Computed values

Crystal & Space group & Case & Method & Remark & Result \\
\hline
LiCl₂ & P1̄ & point defect V_Cl⁰ (1-fold site), 24-atom supercell & evGW0@r²SCAN & - & calculated gap between filled and empty levels 4.758 eV \\
WMg₃O₆ & P2₁/c & - & DFT-PBEsol & - & volume 10 Å³ per atom \\
(001) χ-Fe₅C₂ surface & - & 12.2-Å-thick slab & DFT-PBEsol & - & net magnetic moment 1.2 μB per atom \\
HgCd₂Mg₃Te₆ & Cm & - & LC-ωPBE & - & calculated widest gap near the Fermi level 6.415 eV; calculated gap between filled and empty levels 6.415 eV \\
Co₄Fe₃ & I4/mmm & - & DFT-PBEsol & - & lowest optical phonon at the zone centre (negative if imaginary) 133.8 cm⁻¹ \\
NiPtFe & C2 & - & DFT-r2SCAN & - & calculated band gap 0.0 eV \\
Sn₂Ag₂Ba₃ & C2/m & - & DFT-PBEsol & without LO-TO splitting & highest zone-center phonon frequency 141 cm⁻¹ \\
Hf6CrSnPb & P-6 & - & vdW-DF-cx & - & calculated band gap 0.0 eV \\